Crystal	Space group	Theory	Magnetic moment [μB per atom]
CoAu5Zn6	C2/m	DFT (r2SCAN)	0.00
K3Sr2UO6	C2/m	r2SCAN+U	0.08
Ti2CoSi2	C2/m	DFT (r2SCAN)	0.00
trigonal MnAmSbO6	No. 163	r2SCAN+U	1.00
triclinic Mn3S4	No. 2	DFT (r2SCAN)	0.00
monoclinic GdCu2O4	No. 15	DFT (r2SCAN)	0.00
hexagonal Cr4InAlC2	No. 187	DFT (r2SCAN)	0.06
trigonal Cs3NaAg2F9	No. 164	DFT (r2SCAN)	0.00
BaCr10O15	Cmce	r2SCAN+U	0.00
orthorhombic YSn	No. 63	DFT (r2SCAN)	0.04
rhombohedral CaIr(BO3)2	No. 148	DFT (r2SCAN)	0.00
cubic VWMoCr	No. 216	DFT (r2SCAN)	0.11
rhombohedral CaNbO3	No. 161	DFT (r2SCAN)	0.04
orthorhombic ZrCoIn	No. 51	DFT (r2SCAN)	0.00
monoclinic LiNiPt2O6	No. 12	r2SCAN+U	0.00
triclinic Ag3(PO4)2	No. 1	DFT (r2SCAN)	0.00
monoclinic Y5Sc2	No. 15	DFT (r2SCAN)	0.67
monoclinic Ba2NiPoO6	No. 12	r2SCAN+U	0.00
cubic Fr2AgMoCl6	No. 225	r2SCAN+U+rVV10	0.00
Mn2SiS4 olivine	-	DFT (r2SCAN)	0.00
monoclinic V3FePt6	No. 11	DFT (r2SCAN)	0.03
monoclinic Mg2MnSc3S8	No. 12	DFT (r2SCAN)	0.29
Zn3CoFe8O16	P-4m2	r2SCAN+U	0.00
monoclinic Na3MnPu2S6	No. 12	DFT (r2SCAN)	1.17